DFT results

- SiCl4 adsorbed on hydroxylated hexagonal La2O3(0001), with 10.0 OH per nm², coverage 0.83 per nm², reacted: split into SiCl3 (on O) and Cl (on La), 1 Si-Cl bond opened: rev-vdW-DF2//r2SCAN+rVV10 (remark: not checked against measurements; one of several forms of this termination; the surface is metastable, as it has a lower form; other products may be lower) reactive adsorption energy from the gas (negative if exothermic) -2.80 eV
- SiMe3F adsorbed on bare NiSi(010), in the setting Pnma, whose b is the shortest axis, coverage 0.89 per nm², reacted: split into SiC3H9 (on Si) and F (on Si), 1 Si-F bond opened: r2SCAN+rVV10 (remark: not checked against measurements; the thin slab distorts; the surface is metastable, as it has a lower form; other products may be lower) reactive adsorption energy from the gas (negative if exothermic) -1.58 eV